First-principles data

formula & space group & functional & remark & formation energy referenced to the Cmcm phases of Mg2TeO5 and Mg2MoO5 [meV/atom] \\
\hline
MoMg4TeO10 & Amm2, #38 & rSCAN & doubtful: it includes the strain energy of another functional's geometry & 2.867 \\